Simulation summary

With r²SCAN+rVV10, we obtain for Te4Se5 (space group P3m1) a net magnetic moment of 0.00 μB per atom.
With r²SCAN+rVV10, we obtain for Ba(OH)$_{2}$·H$_{2}$O (space group Cmc2$_{1}$) a net magnetic moment of 0.00 μB per atom.
With r²SCAN, we obtain for Cu$_{2}$LiP$_{2}$Y (space group P$\bar{3}$m1) a formation energy of -0.91 eV per atom.
Calculations on CsLaO$_{5}$Tl$_{2}$ (space group P4/mmm) with r²SCAN yield a density of 8.08 g/cm³, an energy above competing phases of 22 meV/atom, a cohesive energy of 4.27 eV/atom and a states at Fermi level of 0.03 per eV per atom.
With r²SCAN, we obtain for Gd2CrO6 (space group I-42m) a volume of 14.0 Å³ per atom.
Calculations on ClH$_{4}$I$_{3}$P$_{2}$ (space group P1) with r²SCAN+D4 yield a net magnetic moment of 0.00 μB per atom.
With r²SCAN+U, we obtain for AgKO$_{6}$V$_{2}$ (space group C2/c) a volume of 15.1 Å³ per atom.
With r²SCAN, we obtain for B$_{6}$GdZr$_{2}$ (space group P6$_{3}$/mmc) a shear modulus of 205 GPa and a Young's modulus of 466 GPa.
With r²SCAN, we obtain for Os$_{4}$Ta$_{2}$W$_{3}$ (space group Cmcm) (no spin) a density of 19.71 g/cm³, a cohesive energy of 8.01 eV/atom and a states at Fermi level of 0.70 per eV per atom.
Calculations on Cs$_{6}$I$_{2}$PtSe (space group P4mm) with HSE yield a calculated band gap of 2.19 eV.
Calculations on B$_{2}$Co$_{4}$Fe$_{3}$Mn$_{2}$ (space group Cmmm) with GGA-PBE yield a net magnetic moment of 1.70 μB per atom.
When SrF2 (Fm-3m) is measured, the density is 4.277 g/cm³ (fluorite, 298 K, X-ray) and the cohesive energy is 367.1 kcal/mol. With r²SCAN, we obtain for cubic SrF2 (space group Fm-3m) a density of 4.30 g/cm³, an energy above competing phases of -872 meV/atom and a cohesive energy of 5.42 eV/atom.